Computed values

Formula; Case; Functional; Remark; Absolute IR intensity A per cell (E-field perpendicular to the surface) [km/mol]
α-cristobalite SiO2(101) with a single-silanol density of 4.9 nm⁻²; band of the Mo-Cl stretch of Cl bonded to Mo (one mode per cell) at the reacting site after the step O-MoCl4* + BEt3 → O-MoEtCl3* + BEt2Cl (earlier: MoCl5 binds at O-H and loses Cl as HCl), 1.6 nm² supercell; r2SCAN+rVV10; "not checked against measurements; the product may have lower forms; less sure, as it couples to atoms that were held"; 9.2